{"compound": "MgCuAs", "space_group": "P4/nmm, no. 129", "system": "holes", "method": "r2SCAN + spin-orbit coupling", "remark": "The undoped crystal's own electrons and holes change the coefficient by 10 μV/K or more up to 10¹⁹ per cm³ at 300 K, up to 10²⁰ at 600 K and up to 10²⁰ at 900 K, and the second set's often at heavier doping and lower temperature too. Those values hang on the gap, and on giving electrons and holes the same relaxation time. r2SCAN usually makes a gap too narrow. HSE06 gives these bands a gap of 0.16 eV", "Seebeck coefficient (1e+18 cm⁻³ doping, 300 K) [μV K⁻¹]": 139, "Seebeck coefficient (1e+19 cm⁻³ doping, 300 K) [μV K⁻¹]": 231, "Seebeck coefficient (1e+20 cm⁻³ doping, 300 K) [μV K⁻¹]": 105, "Seebeck coefficient (1e+21 cm⁻³ doping, 300 K) [μV K⁻¹]": 23}
{"compound": "InAlS2", "space_group": "C2/m", "system": "at 300 K", "method": "r2SCAN+rVV10", "median vg of heat-carrying phonons along the direction of lowest κ [km/s]": 1.4, "median relaxation time of heat-carrying phonons along the lowest-κ direction [ps]": 13}